Simulation summary

According to HSE06, PdPt2Ir (space group P4/mmm) (in the CoPt2Pd lattice) (remark: doubtful) has an electronic DOS in a window of about ±0.2 eV centered on the Fermi energy of 1.153 states/eV per atom.
According to r²SCAN, AuTi3N (space group Pm-3m) ((001) biaxial strain, ε∥ = +3%, ε⊥ = 0) has an electronic DOS in a window of about ±0.2 eV centered on the Fermi energy of 0.627 states/eV per atom, a spin polarization near the Fermi level of 47.45 %, a largest on-site spin moment of 0.327 μB, an elastic strain energy of 28.98 meV atom⁻¹ and an avg. in-plane stress (+ = tension) of 10.86 GPa.
At the PBEsol level, GaAu3Sr2 (space group Pmm2) shows an electronic DOS in a window of about ±0.2 eV centered on the Fermi energy of 0.574 states/eV per atom, a modulus of rigidity (Hill average) of 19.78 GPa, a Young's modulus (Voigt–Reuss–Hill average) of 53.19 GPa, a ν_VRH of 0.344, a longitudinal acoustic velocity (polycrystalline average) of 2.965 km s⁻¹ and a transverse sound velocity vt of the polycrystalline aggregate of 1.445 km s⁻¹.
According to PBEsol, LaYSi2 (space group Amm2) (in the CaLaSi2 lattice) has an electronic DOS in a window of about ±0.2 eV centered on the Fermi energy of 0.729 states/eV per atom, an avg. Fermi velocity vF of 3.035 10⁵ m/s, an unscreened plasma energy averaged over polarisation directions of 3.120 eV and an orientation-averaged ρλ product of 19.27 10⁻¹⁶ Ω m².
According to optB88-vdW, Co3Ge2 (space group R-3m) has an electronic DOS in a window of about ±0.2 eV centered on the Fermi energy of 1.234 states/eV per atom, a spin polarization near the Fermi level of -51.06 % and a largest on-site spin moment of 0.390 μB.
At the PBEsol level, AlHgIrTi (space group F-43m) shows an electronic DOS in a window of about ±0.2 eV centered on the Fermi energy of 0.536 states/eV per atom, an avg. Fermi velocity vF of 2.575 10⁵ m/s, a c11 of 162.8 GPa, a c12 of 179.4 GPa and a c44 of 46.11 GPa.
According to optB88-vdW, NbW (space group R3) has an electronic DOS in a window of about ±0.2 eV centered on the Fermi energy of 0.934 states/eV per atom.
At the mBEEF level, Cu3CaSi (space group I4mm) shows an electronic DOS in a window of about ±0.2 eV centered on the Fermi energy of 0.401 states/eV per atom.
According to rev-vdW-DF2, PdNiRh4La2B2 (space group I4/mmm) (uniaxial [001] strain of +3%, laterally clamped) has an electronic DOS in a window of about ±0.2 eV centered on the Fermi energy of 0.216 states/eV per atom.
At the rSCAN level, InNiAu (space group F-43m) shows an electronic DOS in a window of about ±0.2 eV centered on the Fermi energy of 0.643 states/eV per atom and an avg. Fermi velocity vF of 6.570 10⁵ m/s.
According to LDA, ZnCuAs (space group P63mc) ((11-20) in-plane biaxial strain of +2.4%) has an electronic DOS in a window of about ±0.2 eV centered on the Fermi energy of 0.124 states/eV per atom, an elastic strain energy of 6.433 meV atom⁻¹ and an avg. in-plane stress (+ = tension) of 2.464 GPa.
According to MS-B86bl, AgSn2 (space group Fm-3m) (+0.8% biaxial strain in the (111) plane) (remark: doubtful) has an electronic DOS in a window of about ±0.2 eV centered on the Fermi energy of 0.502 states/eV per atom and an avg. Fermi velocity vF of 10.47 10⁵ m/s.